With PBEsol ΔSCF on r2SCAN+rVV10 geometries, we obtain for a surface Al atom (bonded to 3 O, and to P of the adsorbate; 0.3 Å above the adsorbate-free surface's top heavy atom) beside intact adsorbed PH3 on clean α-Al2O3(0001) slab (θ = 0.73 nm⁻²) (remark: its lab check passed, but had no case like this; its calibration, in a metal, may not carry over) an Al 2p3/2 binding energy (referenced to the vacuum level of the adsorbate-free surface, calibrated to one measured line) of 78.36 eV.